DFT results

Within PBE, Mg₆LuSc (space group P-6m2) (shear strain of +1.8% between the [11-20] and [0001] directions) is found to have a DOS within ~0.2 eV of EF of 0.866 states/eV per atom.
Sc₂VN₃ (space group P-3m1) (+3.6% strain applied along the [11-20] axis) was studied in r2SCAN, where its DOS within ~0.2 eV of EF equals 0.281 states/eV per atom.
HfNbO₄ (space group P-4m2) was studied in revTPSS, where its DOS within ~0.2 eV of EF equals 0.659 states/eV per atom.
Within optB88-vdW, fcc La (space group Fm-3m) is found to have a DOS within ~0.2 eV of EF of 1.778 states/eV per atom, a Fermi velocity averaged over the Fermi surface of 4.402 10⁵ m/s, an isotropic shear modulus μ (Hill approximation) of 15.27 GPa, a Young's modulus (Voigt–Reuss–Hill average) of 38.99 GPa, a C11 of 40.57 GPa and a C12 of 23.28 GPa. When it is measured, the C11 is 34.5 GPa (fcc, single crystal, 298 K, metastable fcc phase) and the C12 is 20.4 GPa (fcc, single crystal, 298 K, metastable fcc phase). When La (dhcp, P63/mmc) is measured, the shear modulus is 14.9 GPa and the Young's modulus is 36.6 GPa (300 K).
Within PBEsol, ZrPtSi2 (space group Pmn21) (+3% biaxial strain in the (001) plane, other dimensions held) is found to have a DOS within ~0.2 eV of EF of 0.292 states/eV per atom, a total energy per atom referenced to zero strain of 32.47 meV atom⁻¹ and an average in-plane stress (tensile positive) of 10.40 GPa.
Ta₄VC₅ (space group R-3m) was studied in PBE, where its DOS within ~0.2 eV of EF equals 0.397 states/eV per atom.
In₂CoF₄ (space group I4/mmm) was studied in PBEsol, where its DOS within ~0.2 eV of EF equals 0.718 states/eV per atom, its spin polarisation of the electronic states near the Fermi level equals -99.98 % and its highest spin magnetic moment among all atomic sites equals 2.519 μB.
L12 Fe₃Ni (+0.5% strain applied along the [001] axis) was studied in PBEsol, where its DOS within ~0.2 eV of EF equals 1.415 states/eV per atom, its Fermi velocity averaged over the Fermi surface equals 2.591 10⁵ m/s, its spin polarisation of the electronic states near the Fermi level equals 15.58 %, its highest spin magnetic moment among all atomic sites equals 1.827 μB, its total energy per atom referenced to zero strain equals 0.090 meV atom⁻¹ and its tension-positive uniaxial stress equals 0.691 GPa.